Simulation summary

With r²SCAN-D4/SMD//B3LYP-D4 with no outer waters, we obtain for [WO<sub>2</sub>F<sub>3</sub>(OH)]²⁻(aq) + H⁺(aq) + e⁻ ⇌ [WOF<sub>3</sub>(OH)<sub>2</sub>]²⁻(aq) (remark: the same calculation in ωB97M-V/SMD missed its lab check; the method's mean absolute error on like measurements is 0.26 V) an E°_red (vs. SHE) of -0.88 V.